Calculated properties

monoclinic RuCu₅(100) (No. 12), 3.8 Å slab
functional: HSE06 hybrid DFT
remark: doubtful: it includes the strain energy of another functional's geometry
surface energy: 1.53 J/m2

tetragonal Hf₈Sn(100) (No. 139), 9.5 Å slab
functional: SCAN+rVV10
remark: doubtful: it includes the strain energy of another functional's geometry
surface energy: 2.28 J/m2

monoclinic Cu₂ZrS₃(100) (No. 12), 9.1 Å slab
functional: DFT (PBEsol)
surface energy: 0.39 J/m2

InAlPAs (Pmn21), (100) surface, 8.2 Å film
functional: DFT (PBEsol)
surface energy: 0.73 J/m2

orthorhombic FePd₃Cu(001) (No. 63), 3.9 Å slab
functional: PBEsol+SOC
surface energy: 1.97 J/m2

tetragonal Na₂Fe₂OSe₂(100) (No. 139), 10.0 Å slab
functional: PET-OMat-S (machine-learned potential)
surface energy: 0.63 J/m2

MnGe2 (I4/mcm), (101) surface, 13.2 Å film
functional: DFT (PBEsol)
surface energy: 1.29 J/m2

rhombohedral Sn₄Bi₂P(101̄1) (No. 166), 11.0 Å slab
functional: vdW-DF-cx
surface energy: 0.61 J/m2